Calculated properties

At the DFT-PBEsol level, rhombohedral Hg3MgS2Te2 (R3m) (-1% biaxial strain in the (0001) plane) (remark: without LO-TO splitting) shows a highest Γ-point phonon frequency of 280 cm-1.

At the PBE0 level, tetragonal CdCu2GeSe4 shows a computed electronic band gap of 1.47 eV. Measurements on it find a band gap of 1.2 eV (α, stannite type).

At the DFT-r2SCAN level, cubic TiVZn4 (F-43m) (remark: not the ground state) shows a mean density of states in a window of roughly ±0.2 eV centred on EF of 0.485 states/eV per atom, a spin polarisation in the vicinity of the Fermi level of -52.96 % and a maximum local spin moment of 2.654 μB.

According to PET-OMat-S (machine-learned potential), ZrNbNiSi3 (Amm2) has a lowest optical phonon frequency at Γ (imaginary shown as negative) of 126.1 cm-1.

At the SG4 level, tetragonal AuLaY4 (P4/mmm) shows a volume per atom of 28.9 Å³/atom.

According to DFT-r2SCAN, hexagonal Be3N2 (P63/mmc) (+1.2% biaxial strain in the (0001) plane) has a lowest optical phonon frequency at Γ (imaginary shown as negative) of 231.9 cm-1.

At the PET-MAD-S 1.6 (machine-learned potential) level, trigonal AlAs3Ga2 (P-3m1) shows a K0 of 84 GPa.

According to optB86b-vdW, tetragonal NTiV (P4/nmm) has a volume per atom of 11.0 Å³/atom.

At the LAK level, tetragonal Au2Ni2SbSn (I4mm) shows a mean density of states in a window of roughly ±0.2 eV centred on EF of 0.614 states/eV per atom.

According to DFT-r2SCAN, monoclinic C6Ca3Mg (Pm) has an average distance d_avg from Mg to the 5 nearest atoms of 2.412 Å and an average distance d_avg from Ca to the 5 nearest atoms of 2.552 Å.

According to LDA (VWN), Ge2SeTe (R3m) (remark: doubtful: the gap is so narrow that the bands may be inverted) has an effective mass of electrons of 0.21 m_0.

At the DFT-PBEsol level, tetragonal Ge6SiSn (I-4) (+1% biaxial strain in the (001) plane) (remark: without LO-TO splitting) shows a highest Γ-point phonon frequency of 356 cm-1.

At the DFT-r2SCAN level, orthorhombic N3WY (Ama2) shows a lowest optical phonon frequency at Γ (imaginary shown as negative) of 71.04 cm-1, a one-third of the trace of the high-frequency dielectric tensor of 6.742 and a directionally averaged long-wavelength refractive index of 2.597.

At the DFT-r2SCAN level, tetragonal Cs4SeTe (P4/mmm) (remark: without LO-TO splitting) shows a highest Γ-point phonon frequency of 92 cm-1.

At the Hartree-Fock level, monoclinic Al2AsBi3GaIn (Pm) (at 2 GPa) shows a volume per atom of 30.5 Å³/atom.

According to PET-OMAD-S (machine-learned potential), tetragonal As7Ga2In5 (I-4m2) (remark: without LO-TO splitting) has a highest Γ-point phonon frequency of 245 cm-1.